First-principles data

| formula | space group | case | method | remark | result |
|---|---|---|---|---|---|
| amorphous InGaZnO4 of low density (4.75 g/cm³) | - | O atom (bonded to 1 In and 2 Ga; 2.76 Å from the defect) at an O vacancy holding one H (charge -1; as H on metal; the missing O was bonded to 1 Ga and 3 Zn; nearest metals Ga at 1.7 Å, Zn at 1.8 Å, Zn at 2.1 Å, Ga at 3.7 Å and In at 3.7 Å) | LAK on r2SCAN geometries | such values missed their lab check; a learned potential made the glass; it may ionize in a larger cell; metals trap two of the electrons, and in HSE06 such forms are almost never as stable as charge +1 | NQCC C_Q for ¹⁷O 4.07 MHz |
| bulk ZnO (P63mc) in which strontium occupies 2.78% of the zinc positions (impurity density 1.2×10²¹ cm⁻³) | - | host at its undoped r2SCAN lattice constants, with an ordered array of neutral impurities | r²SCAN | not checked against measurements | mean normal strain (εxx + εyy + εzz)/3 on freeing the cell 0.528 %; relative change in lattice parameter c on relaxing the cell 0.385 %; relative change in lattice parameter perpendicular to c at zero stress 0.599 %; fractional lattice constant change divided by dopant number density 4.49 Å³; theoretical Eg(strained) − Eg(unstrained) for the dopant-induced lattice strain alone -0.021 eV |
| gaseous Al2Cl6⁺ | - | doublet, cation of: aluminium trichloride dimer | ωB97X-D3(BJ) | - | lowest net atomic charge on Al from Hirshfeld population analysis 0.47 e; most positive aluminum Hirshfeld atomic charge 0.50 e; lowest net atomic charge on Cl from Hirshfeld population analysis -0.13 e; most positive chlorine Hirshfeld atomic charge 0.11 e; lowest Hirshfeld spin population among the aluminum atoms 0.00; maximum Hirshfeld spin population ρs(Al) 0.01 |
| (2×1)-reconstructed Ge(100) surface with each dimer capped by one OH and one H and all OH on the same side of the row | - | band of the bend of GeH bonded to three Ge (2 modes per cell) at the reacting site after the step O-H* + MoO2Cl2 → O-MoO2Cl* + HCl, 1.3 nm² supercell | r2SCAN+rVV10 | not checked against measurements; this method's intensities are noisy on Si and Ge, and weak ones by twofold or more; the product may have lower forms | IR intensity per cell from the dynamic dipole normal to the surface 0.3 km/mol |
| In-Ga-Zn oxide (amorphous, 4:2:3 metal atomic ratio) | - | In atom (bonded to 6 O at 2.14 to 2.34 Å), quenched structure 5, no defects | LAK on r2SCAN geometries | such values missed their lab check, which had only other elements; a learned potential made the glass | ¹¹⁵In NQCC (C_Q) -167 MHz |
| gas-phase dissociation GaMe(OSiH3) → Ga(OSiH3) + CH3 | - | - | PBE0-D3(BJ)//ωB97X-D3(BJ) | not checked against measurements | 0 K bond dissociation energy 0.83 eV |
| amorphous In-Ga mixed oxide with a molar In-to-Ga ratio of 3:1 | - | O atom (bonded to 4 In; 3.51 Å from the defect) at interstitial H (charge -1; as a hydroxyl; nearest metals In at 2.6 Å, In at 2.7 Å, In at 2.8 Å, In at 2.9 Å and In at 3.1 Å) | r²SCAN | such values missed their lab check; a learned potential made the glass; it may ionize in a larger cell; metals trap two of the electrons, and in HSE06 such forms are almost never as stable as charge +1; the sign means little, as η is near 1 | NQCC C_Q for ¹⁷O -2.09 MHz; EFG asymmetry parameter η 0.97 |
| adsorbed Ti adatom on a free-standing pentagonal PdSe₂ sheet one layer thick | - | - | HSE | - | most stable charge state for EF at midgap 0.00 e; most positive stable charge state 1 e; lowest thermodynamically stable charge state -1 e |
| In-Ga-Zn oxide (amorphous, 3:1:2 metal atomic ratio) | - | O atom (bonded to 2 In and 2 Zn; 2.75 Å from the defect) at an O vacancy holding two H (charge +2; as one H on metal and a hydroxyl; the missing O was bonded to 4 In; nearest metals In at 2.0 Å, In at 2.2 Å, In at 2.3 Å, In at 2.5 Å and Ga at 3.5 Å) | LAK on r2SCAN geometries | such values missed their lab check; a learned potential made the glass; includes a lasting rearrangement of the glass | NQCC C_Q for ¹⁷O -1.76 MHz |
| gas-phase dissociative ionization e⁻ + SiMe3(NHMe) → SiMe2(NHMe) + CH3⁺ + 2 e⁻ | - | - | CCSD(T)//ωB97X-D3(BJ) | not checked against measurements | Eth (thermochemical, 0 K) 13.69 eV |
| β-Si3N4 | P63/m | interstitial N, net spin 1 μB at charge -2 and 0 μB at charge -3, in a metastable form at charge -3 | r²SCAN | one charge is never the lowest (negative U); this method missed its lab check | (-2/-3) triple acceptor level above the valence band 2.64 eV; (-2/-3) triple acceptor level below the conduction band 2.35 eV |
| CH₂CHCCH on Ir(211) | - | - | r2SCAN+rVV10//rev-vdW-DF2 | the same calculation in rev-vdW-DF2 missed its lab check | energy of adsorption (negative = exothermic) -4.81 eV; formation energy with CH₄(g) and H₂(g) as reference states 2.82 eV |